According to DFT (r2SCAN), Na2Ba2SrAl4F20 [P21/c] has an EFG V_zz (Na) of -1.51 ×10²¹ V/m², an asymmetry parameter of the electric field gradient at Na of 0.72, an absolute value of the nuclear quadrupole coupling constant of sodium of 3.81 MHz, a highest-frequency Na NQR line of 2.06 MHz, an EFG V_zz (Ba) of 8.18 ×10²¹ V/m² and an asymmetry parameter of the electric field gradient at Ba of 0.49.
According to r2SCAN+rVV10, YAgTe2 [C2] has an EFG V_zz (Ag) of 6.21 ×10²¹ V/m², an asymmetry parameter of the electric field gradient at Ag of 0.81, an EFG V_zz (Y) of -2.04 ×10²¹ V/m² and an asymmetry parameter of the electric field gradient at Y of 0.43.
According to r2SCAN+U, USrCsBr6 [P-31c] has an EFG V_zz (Cs) of -0.64 ×10²¹ V/m², an asymmetry parameter of the electric field gradient at Cs of 0.00, an absolute value of the nuclear quadrupole coupling constant of cesium of 0.053 MHz, a highest-frequency Cs NQR line of 0.011 MHz, an EFG V_zz (Sr) of 0.71 ×10²¹ V/m² and an asymmetry parameter of the electric field gradient at Sr of 0.00.
According to DFT (r2SCAN), YAgNa2F6 [P21/c] has an EFG V_zz (Na) of -1.01 ×10²¹ V/m², an asymmetry parameter of the electric field gradient at Na of 0.46, an absolute value of the nuclear quadrupole coupling constant of sodium of 2.54 MHz, a highest-frequency Na NQR line of 1.31 MHz, an EFG V_zz (Ag) of -10.9 ×10²¹ V/m² and an asymmetry parameter of the electric field gradient at Ag of 0.75.
According to r2SCAN+U, CaWBO5 [C2/c] has an EFG V_zz (B) of 0.23 ×10²¹ V/m², an asymmetry parameter of the electric field gradient at B of 0.80, an absolute value of the nuclear quadrupole coupling constant of boron of 0.229 MHz and a highest-frequency B NQR line of 0.126 MHz.
At the DFT (r2SCAN) level, SnCu5Pt6 [Cmmm] shows an EFG V_zz (Sn) of -7.31 ×10²¹ V/m² and an asymmetry parameter of the electric field gradient at Sn of 0.08.
According to DFT (r2SCAN), InCa4GeN2 [Amm2] has an EFG V_zz (In) of 7.93 ×10²¹ V/m², an asymmetry parameter of the electric field gradient at In of 0.18, an absolute value of the nuclear quadrupole coupling constant of indium of 148 MHz, a highest-frequency In NQR line of 24.6 MHz, an EFG V_zz (Ge) of 11.1 ×10²¹ V/m² and an asymmetry parameter of the electric field gradient at Ge of 0.02.
According to r2SCAN+rVV10, Ra2Sr2Sb2O [I4/mmm] has an EFG V_zz (Sb) of 0.31 ×10²¹ V/m², an asymmetry parameter of the electric field gradient at Sb of 0.00, an absolute value of the nuclear quadrupole coupling constant of antimony of 4.07 MHz, a highest-frequency Sb NQR line of 1.22 MHz, an EFG V_zz (O) of 2.01 ×10²¹ V/m² and an asymmetry parameter of the electric field gradient at O of 0.00.
According to DFT (r2SCAN), NbFeB [Pnma] has an EFG V_zz (B) of 0.14 ×10²¹ V/m², an asymmetry parameter of the electric field gradient at B of 0.39, an absolute value of the nuclear quadrupole coupling constant of boron of 0.133 MHz and a highest-frequency B NQR line of 0.068 MHz.
At the DFT (r2SCAN) level, Ta2CoAs [Amm2] shows an EFG V_zz (Co) of 6.76 ×10²¹ V/m², an asymmetry parameter of the electric field gradient at Co of 0.69, an absolute value of the nuclear quadrupole coupling constant of cobalt of 68.7 MHz, a highest-frequency Co NQR line of 14.0 MHz, an EFG V_zz (As) of 4.45 ×10²¹ V/m² and an asymmetry parameter of the electric field gradient at As of 0.66.
At the r2SCAN+rVV10 level, AuCuTl2Cl6 [I4/mmm] shows an EFG V_zz (Tl) of 1.77 ×10²¹ V/m², an asymmetry parameter of the electric field gradient at Tl of 0.00, an EFG V_zz (Cu) of -4.10 ×10²¹ V/m², an asymmetry parameter of the electric field gradient at Cu of 0.00, an absolute value of the nuclear quadrupole coupling constant of copper of 21.8 MHz and a highest-frequency Cu NQR line of 10.9 MHz.
According to DFT (r2SCAN), Au5AgBa8 [I-4] has an EFG V_zz (Ag) of -6.57 ×10²¹ V/m² and an asymmetry parameter of the electric field gradient at Ag of 0.00.
At the DFT (r2SCAN) level, GaZr5 [P-62m] shows an EFG V_zz (Ga) of -1.53 ×10²¹ V/m², an asymmetry parameter of the electric field gradient at Ga of 0.00, an absolute value of the nuclear quadrupole coupling constant of gallium of 6.33 MHz and a highest-frequency Ga NQR line of 3.16 MHz.
At the r2SCAN+rVV10 level, BiBaRbBr6 [P-31c] shows an EFG V_zz (Br) of 20.5 ×10²¹ V/m², an asymmetry parameter of the electric field gradient at Br of 0.32, an absolute value of the nuclear quadrupole coupling constant of bromine of 153 MHz and a highest-frequency Br NQR line of 77.9 MHz.
At the DFT (r2SCAN) level, Ca2NaIO6 [P21/c] shows an EFG V_zz (Na) of -0.51 ×10²¹ V/m², an asymmetry parameter of the electric field gradient at Na of 0.36, an absolute value of the nuclear quadrupole coupling constant of sodium of 1.28 MHz, a highest-frequency Na NQR line of 0.653 MHz, an EFG V_zz (Ca) of -2.62 ×10²¹ V/m² and an asymmetry parameter of the electric field gradient at Ca of 0.80.
At the r2SCAN+rVV10 level, RbKMg2P2 [P4mm] shows an EFG V_zz (Rb) of -0.66 ×10²¹ V/m², an asymmetry parameter of the electric field gradient at Rb of 0.00, an absolute value of the nuclear quadrupole coupling constant of rubidium of 2.13 MHz, a highest-frequency Rb NQR line of 1.06 MHz, an EFG V_zz (K) of 0.53 ×10²¹ V/m² and an asymmetry parameter of the electric field gradient at K of 0.00.
At the DFT (r2SCAN) level, NiFe3Hf4 [Pmmm] shows an EFG V_zz (Ni) of -0.59 ×10²¹ V/m², an asymmetry parameter of the electric field gradient at Ni of 0.52, an absolute value of the nuclear quadrupole coupling constant of nickel of 2.33 MHz and a highest-frequency Ni NQR line of 1.22 MHz.
According to DFT (r2SCAN), ReRa2LiO6 [Fm-3m] has an EFG V_zz (Li) of 0.00 ×10²¹ V/m², an EFG V_zz (Ra) of 0.00 ×10²¹ V/m², an EFG V_zz (Re) of 0.00 ×10²¹ V/m², an EFG V_zz (O) of 1.48 ×10²¹ V/m², an asymmetry parameter of the electric field gradient at O of 0.00 and an absolute value of the nuclear quadrupole coupling constant of oxygen of 0.917 MHz.
At the r2SCAN+rVV10 level, La4Se3S [Cmmm] shows an EFG V_zz (S) of 0.14 ×10²¹ V/m², an asymmetry parameter of the electric field gradient at S of 0.40, an absolute value of the nuclear quadrupole coupling constant of sulfur of 0.233 MHz and a highest-frequency S NQR line of 0.120 MHz.
At the r2SCAN+rVV10 level, UCdNa2Se4 [P2/m] shows an EFG V_zz (Cd) of 3.27 ×10²¹ V/m² and an asymmetry parameter of the electric field gradient at Cd of 0.43.
At the r2SCAN+rVV10 level, SrPdAgSb2 [I-4m2] shows an EFG V_zz (Sr) of -0.27 ×10²¹ V/m², an asymmetry parameter of the electric field gradient at Sr of 0.00, an absolute value of the nuclear quadrupole coupling constant of strontium of 2.00 MHz, a highest-frequency Sr NQR line of 0.333 MHz, an EFG V_zz (Pd) of -0.93 ×10²¹ V/m² and an asymmetry parameter of the electric field gradient at Pd of 0.00.
According to DFT (r2SCAN), ZnNi12B5 [Immm] has an EFG V_zz (Zn) of -2.69 ×10²¹ V/m², an asymmetry parameter of the electric field gradient at Zn of 0.56, an absolute value of the nuclear quadrupole coupling constant of zinc of 7.95 MHz and a highest-frequency Zn NQR line of 2.26 MHz.
At the DFT (r2SCAN) level, Ru2ZrY [P4/mmm] shows an EFG V_zz (Ru) of -0.89 ×10²¹ V/m², an asymmetry parameter of the electric field gradient at Ru of 0.84, an absolute value of the nuclear quadrupole coupling constant of ruthenium of 9.95 MHz and a highest-frequency Ru NQR line of 2.70 MHz.
According to DFT (r2SCAN), Mo2PuSi2C [P4/mmm] has an EFG V_zz (C) of 2.79 ×10²¹ V/m² and an asymmetry parameter of the electric field gradient at C of 0.00.